Formula, Theory, Remark, Result
a single Cu adatom on Ru(0001) with a quarter monolayer of C, RPBE, not checked against measurements; the added element's arrangement is assumed, lowest hopping diffusion barrier 0.207 eV
single Ru atom adsorbed on Ta(100), r2SCAN+rVV10, this method missed its lab check on barriers, lowest hopping diffusion barrier 1.869 eV; activation barrier for atomic exchange between the adatom and the surface layer 2.304 eV
lone Ru adatom on 1.5% biaxially compressed Cu(100), r2SCAN+rVV10, not checked against measurements, lowest hopping diffusion barrier 0.697 eV; activation barrier for atomic exchange between the adatom and the surface layer 0.949 eV
single Ru adatom on the Mo(110) surface alloy with 25 at.% Al in the outermost layer, r2SCAN+rVV10, not checked against measurements; the added element's arrangement is assumed, lowest hopping diffusion barrier 0.952 eV
single Rh adatom on a 2-ML pseudomorphic Ir film on Rh(111), GGA-PBEsol, not checked against measurements; the added element's arrangement is assumed, lowest hopping diffusion barrier 0.215 eV
single Cu adatom on the W(110) surface alloy with 25 at.% Sb in the outermost layer, RPBE, not checked against measurements; the added element's arrangement is assumed, lowest hopping diffusion barrier 0.619 eV; activation barrier for atomic exchange between the adatom and the surface layer 0.727 eV
a single Hf adatom on monolayer MoS2, r2SCAN+rVV10, "this method missed its lab check on barriers; the search for paths was incomplete; a lower route may have been missed; the adatom is metastable, as it's lower once it enters or rearranges the surface; it may sink or react before it hops; a saddle lies slightly off the traced path; assumes that the spin changes freely along the path", lowest hopping diffusion barrier 0.786 eV
"single Co adatom on bare CoSi2(111), ending in a Si-Co-Si trilayer", rev-vdW-DF2, the same calculation in r2SCAN+rVV10 missed its lab check on barriers, lowest hopping diffusion barrier 1.847 eV
Mo monomer on a monolayer of Cu strained pseudomorphically to Ir(111), r2SCAN+rVV10, "not checked against measurements; the adatom is metastable, as it's lower once it enters or rearranges the surface; it may sink or react before it hops; it's partly embedded in the top layer; the added element's arrangement is assumed", lowest hopping diffusion barrier 0.786 eV; activation barrier for atomic exchange between the adatom and the surface layer 0.216 eV
a single Cu adatom on Co(0001) with Pt in a quarter of its top layer, RPBE, not checked against measurements; the added element's arrangement is assumed, lowest hopping diffusion barrier 0.136 eV
"single Pt adatom on Pt(110)-(1×2), with missing rows", GGA-PBEsol, the same calculation in r2SCAN+rVV10 missed its lab check on barriers, "lowest hopping diffusion barrier 1.172 eV; activation energy for surface diffusion by hopping, second-lowest-barrier direction 1.611 eV"
single Co atom adsorbed on Ni(111), r2SCAN+rVV10, this method missed its lab check on barriers, lowest hopping diffusion barrier 0.070 eV
single H atom adsorbed on clean TiN(100), r2SCAN+rVV10, this method missed its lab check on barriers; the program warned about an electronic state, lowest hopping diffusion barrier 0.573 eV
single Au adatom on Au(111) at −3% biaxial strain, r2SCAN+rVV10, not checked against measurements, lowest hopping diffusion barrier 0.061 eV
single Cu atom adsorbed on clean NiAl(110), rev-vdW-DF2, the same calculation in r2SCAN+rVV10 missed its lab check on barriers, lowest hopping diffusion barrier 0.361 eV
single F atom adsorbed on Pd(111), RPBE, the same calculation in r2SCAN+rVV10 missed its lab check on barriers; the slab's magnetism may be an artefact, lowest hopping diffusion barrier 0.130 eV
isolated O adatom on clean Ta-terminated θ-TaN(0001), r2SCAN+rVV10, this method missed its lab check on barriers; the program warned about an electronic state; the slab's magnetism may be an artefact, lowest hopping diffusion barrier 0.794 eV
graphene-supported single Fe adatom, GGA-PBEsol, the same calculation in r2SCAN+rVV10 missed its lab check on barriers; assumes that the spin changes freely along the path; functionals disagree on its spin, lowest hopping diffusion barrier 0.799 eV
"a single Ag adatom on Si(100)-(2×1), with one Cl on each dimer atom", rev-vdW-DF2, the same calculation in r2SCAN+rVV10 missed its lab check on barriers, "lowest hopping diffusion barrier 0.156 eV; activation energy for surface diffusion by hopping, second-lowest-barrier direction 0.536 eV"
single H atom adsorbed on the pristine β-Si₃N₄(0001) surface, HSE06//r2SCAN+rVV10, "the same calculation in r2SCAN+rVV10 missed its lab check on barriers; the surface is metastable, as it has a lower form", lowest hopping diffusion barrier 2.367 eV
single Ni atom adsorbed on clean AlN(101̄0), r2SCAN+rVV10, this method missed its lab check on barriers; assumes that the spin changes freely along the path; functionals disagree on its spin, "lowest hopping diffusion barrier 0.317 eV; activation energy for surface diffusion by hopping, second-lowest-barrier direction 1.475 eV"
single Ru atom adsorbed on clean ZrN(100), rev-vdW-DF2, the same calculation in r2SCAN+rVV10 missed its lab check on barriers; the program warned about an electronic state, lowest hopping diffusion barrier 1.190 eV
single Mo atom adsorbed on Re(0001), GGA-PBEsol, the same calculation in r2SCAN+rVV10 missed its lab check on barriers, lowest hopping diffusion barrier 0.330 eV
single Cu atom adsorbed on clean GaN(101̄0), HSE06//r2SCAN+rVV10, the same calculation in r2SCAN+rVV10 missed its lab check on barriers, "lowest hopping diffusion barrier 0.753 eV; activation energy for surface diffusion by hopping, second-lowest-barrier direction 1.102 eV"